Simulation summary

[PBEsol ΔSCF on r2SCAN geometries] tetragonal HfSiO₄ (I4₁/amd), substitutional boron on the silicon site paired with an oxygen-site vacancy, charge +1, atom: O with 1 B at 1.38 Å and 2 Hf at 2.21 to 2.40 Å, 1.4 Å from the defect (remark: such values missed their lab check): O 1s core-level shift relative to the perfect crystal = 0.37 eV
[HSE06 (relaxed in HSE06)] O interstitial in amorphous In-Ga-O (In:Ga = 2:1), mean over sites, Fermi level at the conduction band minimum, against ½O2 (remark: a learned potential made the glass; not checked against measurements, and a related check on crystals missed): E_f (q = -2) = -0.70 eV
[r2SCAN] orthorhombic HfO₂ (Pca2₁), substitutional silicon on the hafnium site, charge -1, C1 symmetry, atom: the defect's Si, with 3 O as neighbours: Einstein frequency along the stiffest axis (all other atoms fixed) = 540 cm^-1, Einstein wavenumber along the intermediate principal axis (all other atoms fixed) = 492 cm^-1, ν̃_E (softest axis, all other atoms fixed) = 422 cm^-1
[DD-PBE0 on HSE06 geometries] wurtzite AlN (P63mc), Hf on Al's site next to interstitial H, charge +1, spin 1/2, about Cs symmetry, nucleus: Al with 4 N at 1.88 to 1.90 Å, 3.91 Å from the atom with the most spin, mean of 2 alike (remark: this charge is never the stable one; the isotropic part lacks core polarization): isotropic ²⁷Al HFCC = 25.6 MHz, ²⁷Al anisotropic hyperfine constant b (A∥ = a + 2b) = 3.18 MHz
[rev-vdW-DF2] CH₃OH* → CH₂OH* + H* on EtCp-precovered Rh(111) (1.9 EtCp/nm²), 1.57 nm² cell (remark: this method missed its lab check on clean surfaces' barriers; it binds differently on the clean surface; the clean surface's cell may differ in width): transition-state destabilisation relative to the clean surface, both energies referenced to the gas (positive = less stable) = 0.29 eV
[LAK with a full core hole on r2SCAN geometries] a-InGaZnO (In:Ga:Zn = 2:3:1), O atom (neighbours Ga at 1.94 Å (which has 6 O), Ga at 1.97 Å (5 O), In at 2.06 Å (5 O); 2.81 Å from the defect) at an O vacancy (charge 0; the missing O was bonded to 2 In and 1 Ga; nearest metals In at 2.2 Å, In at 2.3 Å, Ga at 2.9 Å, In at 3.0 Å and Zn at 3.4 Å), 1 eV broadening, energy scale calibrated to ZnO's measured peak (remark: such values missed their lab check; a learned potential made the glass; it may ionize in a larger cell): E_onset (O K-edge, σ = 0.25 Mb) = 530.56 eV, O K-edge XAS centroid (528–548 eV) = 538.81 eV, photon energy of the 1st of 3 absorption maxima at the oxygen K edge = 531.2 eV, energy of the 2nd of 3 peaks in the O K-edge XANES = 534.8 eV, O K-edge absorption peak energy (3rd of 3 peaks) = 540.5 eV
[r2SCAN-D4/SMD//B3LYP-D4] Si-O bond-breaking step in the wet etch of Si(OSiH₃)(CH₃)₂-OSiH₃ (cluster model of an organosilicate low-k dielectric) by aqueous OH⁻ with N(CH₃)₄⁺, 3 further explicit waters, etchant at 1 mol/L, its parts already together, associative path (remark: this method missed its lab check; the change with temperature is unreliable): log10 k (Eyring, per bond, k in s⁻¹, 80 °C, 1 M preassociated etchant) = 2.2
[ωB97X-D3(BJ)] gaseous W(NH2)3F3: dipole moment = 6.72 D
[r2SCAN ΔSCF on HSE06 geometries] orthorhombic-phase (100) Hf₀.₅Zr₀.₅O₂ on top of a-SiO₂, Zr atom (bonded to 6 O at 2.04 to 2.30 Å and 1 Si at 2.76 Å; 2.1 Å from the defect's centre; 1.3 Å into the orthorhombic Hf0.5Zr0.5O2 from the interface) at an O vacancy (charge -2; 0.4 Å into the orthorhombic Hf0.5Zr0.5O2 from the interface) in a stack (remark: atoms' shifts narrowly missed their lab check; one small model of the interface; the alloy is an ordered stand-in): XPS binding-energy shift of Zr 3d from the same atom's defect-free value = -1.92 eV
[r2SCAN on r2SCAN+rVV10 geometries] a-As₂Se₃, reaction Se-Se + H2O → Se-OH + H-Se of one molecule with one Se-Se bond, at one 2.31 Å bond picked as typical, with the attacked Se bonded to 1 Se and 1 As, and the leaving Se to 1 Se and 1 As at an angle of 103° to the bond (remark: not checked against measurements; a learned potential made the glass): energy of the molecular precursor state relative to the gas-phase molecule plus the empty glass = -0.35 eV
[r2SCAN+rVV10] α-cristobalite SiO2(101) with 4.9 single silanols per nm², band of the bend of OH bonded to Si (the higher in wavenumber of 2 such; one mode per cell) at the reacting site before the step O-Ru(C5H5)* + H2O → O-Ru(OH)* + CpH (earlier: RuCp2 binds at O-H and loses Cp as CpH), 1.6 nm² cell (remark: not checked against measurements): out-of-plane IR intensity per cell = 54 km/mol
[HSE06 on r2SCAN geometries] a-InGaZnO (In:Ga:Zn = 1:4:1), O atom (bonded to 1 In and 2 Ga at 1.82 to 2.10 Å) (the lower in coupling of 2 such), defect-free, quenched sample 4 (remark: such values missed their lab check; a learned potential made the glass): ¹⁷O NMR quadrupolar coupling parameter C_Q = 4.52 MHz
[CCSD(T)//ωB97X-D3(BJ)] gas-phase electron-impact dissociative ionization e + Ni(CO)(PF₃) → Ni(CO)⁺ + PF₃ + 2e (remark: not checked against measurements; some of this molecule's thresholds have a large triples correction): reaction threshold energy from thermochemistry at 0 K = 9.42 eV
[PBEsol on r2SCAN geometries] hexagonal TiB₂ (P6/mmm), solute Bi atoms, rich limits set by the pure elements or spontaneous vacancies, ignoring other compounds (remark: the same calculation in r2SCAN missed its lab check; may not be converged with the cell's size; this route is in doubt): Q (V_Ti mechanism, equilibrium, Ti-rich, from the most stable site) = 10.87 eV, B-rich equilibrium activation enthalpy of diffusion via V_Ti, with its most stable site as the zero of energy = 7.13 eV
[HISS + one-dimensional multiphonon theory with HSE06 coupling] zinc blende ZnSe (F4̄3m), substitutional germanium on the zinc site, net spin 0 μB at charge +2 and 1 μB at charge +1 (remark: other routes probably dominate; depends on where the coupling is taken; such values missed their lab check badly, and real capture can be far faster): σp(T = 300 K) for direct multiphonon capture of a hole at a defect of charge +1 = 6.5e-24 cm²
[B3LYP-D4/C-PCM] the second intermediate in the aqueous cleavage of the Ge-O bond of Ge(OH)F2-OSiH3 (a cluster model of SiGe's oxide) by H3PO4, 3 further explicit waters, etchant at 1 mol/L, associative path; at this point: adduct: interatomic distance r(Ge-O) for the bond to the departing group = 1.870 Å